Simulation summary

## CdInAlO4 (R3m, No. 160), uniaxial strain ∥ [11-20]: +2%, transverse dimensions constant
PBEsol+D3 results
computed minimum direct band gap: 1.015 eV

## SiSe2 (Ibam, No. 72), ε_biax = +0.75% in the (100) plane
HSE06@PBE results
computed E_gap: 2.39 eV
measured: unstrained SiSe2 (phase not stated): band gap = 2.4 eV

## TaW3O8 (Pmmm, No. 47)
PBEsol results
D(E) averaged from about 0.4 eV below to about 0.4 eV above E_F: 0.376 states/eV per atom

## RbZrFeAs2 (I-4m2, No. 119), ISPIN = 1
PBEsol results
a: 3.972 angstrom
cell length c: 14.87 angstrom
ρ_calc: 5.415 g/cc
mean nearest-neighbor separation: 2.755 angstrom